DFT results

Crystal, Functional, Remark, Hole barrier [eV]
Al0.9Ho0.1O1.5 deposited on GaN, r2SCAN with hybrid band edges, a learned potential made the glass; 4f levels left out, 1.51
ScPd3(111) on top of Bi2Se3(0001), r2SCAN+rVV10 with HSE06 band edges, this method failed a lab check: a barrier's change between two metals on one substrate, 1.20
Mo3Sc on amorphous HfSiO4, r2SCAN with HSE06 band edges, a learned potential made the glass; doubtful, 4.98
Fe3Al on a HfO2 substrate, r2SCAN with HSE06 band edges, a learned potential made the glass; doubtful, 4.03
CaZr on a HfSiO4 substrate, r2SCAN with HSE06 band edges, a learned potential made the glass; doubtful, 5.02
"AlB2-type YSi2(10-10) on top of Bi2O2Te(112), lattice match 3", r2SCAN+rVV10 with HSE06 band edges, this method failed a lab check: a barrier's change between two metals on one substrate, 0.672
Be3Ir on amorphous Al2O3, r2SCAN with HSE06 band edges, a learned potential made the glass; doubtful, 4.67
Sn0.8Si0.2O2 deposited on 4H-SiC, r2SCAN with hybrid band edges, a learned potential made the glass, 2.25
LaZn on an Al2O3 substrate, r2SCAN with HSE06 band edges, a learned potential made the glass; doubtful, 4.98
GaHf on a ZrO2 substrate, r2SCAN with HSE06 band edges, a learned potential made the glass; doubtful, 4.11
TlZr on amorphous HfSiO4, r2SCAN with HSE06 band edges, a learned potential made the glass; doubtful, 4.78
1L PbI2 contacted by Ru(10-10), r2SCAN+rVV10 with HSE06 band edges, "the sheet didn't stay whole; this method failed a lab check: a barrier's change between two contacts, against spectra", 1.65
amorphous Sc0.7Sn0.3O1.65 on 4H-SiC, r2SCAN with hybrid band edges, a learned potential made the glass, 1.75
BiPt on an Al2O3 substrate, r2SCAN with HSE06 band edges, a learned potential made the glass; doubtful, 4.22
La0.6Y0.4O1.5 deposited on 4H-SiC, r2SCAN with hybrid band edges, a learned potential made the glass, 2.12
1L PbI2 contacted by Ta(100), r2SCAN+rVV10 with HSE06 band edges, "the sheet didn't stay whole; this method failed a lab check: a barrier's change between two contacts, against spectra", 1.28
Sb on a SiO2 substrate, r2SCAN with HSE06 band edges, a learned potential made the glass; doubtful, 5.14
CrO2(100) on top of Bi2OS2(001), r2SCAN+rVV10 with HSE06 band edges, this method failed a lab check: a barrier's change between two metals on one substrate, 0.0833
In3V on amorphous SiO2, r2SCAN with HSE06 band edges, a learned potential made the glass; doubtful, 5.13
amorphous Ga0.7Si0.3O1.65 on 4H-SiC, r2SCAN with hybrid band edges, a learned potential made the glass, 2.94
InTi on amorphous Al2O3, r2SCAN with HSE06 band edges, a learned potential made the glass; doubtful, 4.37
CuTc on a ZrO2 substrate, r2SCAN with HSE06 band edges, a learned potential made the glass; doubtful, 3.79
Nb3Pt on amorphous ZrO2, r2SCAN with HSE06 band edges, a learned potential made the glass; doubtful, 3.87
MgCu2(111) on top of Bi2Se3(0001), r2SCAN+rVV10 with HSE06 band edges, this method failed a lab check: a barrier's change between two metals on one substrate, 0.991
Ba3Ni on amorphous ZrO2, r2SCAN with HSE06 band edges, a learned potential made the glass; doubtful, 4.39
Bi3Sr on a HfO2 substrate, r2SCAN with HSE06 band edges, a learned potential made the glass; doubtful, 4.32
Ca on a SiO2 substrate, r2SCAN with HSE06 band edges, a learned potential made the glass; doubtful, 6.21
V3Hf on a HfO2 substrate, r2SCAN with HSE06 band edges, a learned potential made the glass; doubtful, 4.34
AlZr on a HfO2 substrate, r2SCAN with HSE06 band edges, a learned potential made the glass; doubtful, 4.41
"ScPt3(110) on top of Pb2ZrTiO6(100) [perovskite (110)], lattice match 3", r2SCAN+rVV10 with HSE06 band edges, this method failed a lab check: a barrier's change between two metals on one substrate, 1.98
MoPt on a HfO2 substrate, r2SCAN with HSE06 band edges, a learned potential made the glass; doubtful, 3.62
In3Ni on an Al2O3 substrate, r2SCAN with HSE06 band edges, a learned potential made the glass; doubtful, 4.34